Calculated properties

decomposition of surface-bound Al(C2H5)2(CH3) to surface-bound Al(C2H5)2 and CH3 on aluminum-terminated Al3Ti(110); optB88-vdW//rev-vdW-DF2 (remark: the same calculation in rev-vdW-DF2 missed its lab check); activation barrier relative to the adsorbed reactant 0.01 eV; saddle-point energy with respect to the gaseous reactant -1.04 eV
the reaction Ti(CH3)2(Cp)* → Ti(CH3)(Cp)* + CH3* on Si-terminated C49-TiSi2(021) (axes a < c < b); r2SCAN+rVV10//rev-vdW-DF2 (remark: the same calculation in rev-vdW-DF2 missed its lab check); activation barrier relative to the adsorbed reactant 0.73 eV
C2H2* dissociation to 2 CH* on Rh(111) pre-covered with 4.0 N atoms/nm², A = 1.01 nm²; rev-vdW-DF2 (remark: this method missed its lab check on clean surfaces' barriers; the saddle has no imaginary mode on a rigid slab; DFT didn't follow the whole path); activation barrier relative to the adsorbed reactant 0.66 eV; reverse reaction barrier with respect to separately adsorbed products 0.80 eV
SiHF(ads) → SiF(ads) + H(ads) on CoSi(100) with mixed Co/Si termination; RPBE//rev-vdW-DF2; activation barrier relative to the adsorbed reactant 0.21 eV
*CH3N(CH3)CH2CN(CH3)CH3 → *CH3N(CH2)CH2CN(CH3)CH3 + *H over Ni(111); optB88-vdW//rev-vdW-DF2 (remark: the same calculation in rev-vdW-DF2 missed its lab check); activation barrier relative to the adsorbed reactant 0.86 eV
the reaction CHCHCHCC* → CHCHCH* + C2* on Ni/Si-terminated NiSi(111); RPBE//rev-vdW-DF2; activation barrier relative to the adsorbed reactant 1.61 eV
*MoOCl → *MoO + *Cl over Mo(321); rev-vdW-DF2 (remark: this method missed its lab check); activation barrier relative to the adsorbed reactant 0.11 eV
the reaction Ru(PF3)5* → Ru(PF3)4* + PF3* on Ru(0001) precovered with 3.8 N per nm², 1.59 nm² cell; rev-vdW-DF2 (remark: this method missed its lab check on clean surfaces' barriers; the barrier may be too high, as the path starts above the reactants' lowest state; further bonds break past the saddle); activation barrier relative to the adsorbed reactant 1.11 eV; saddle-point energy with respect to the gaseous reactant 0.48 eV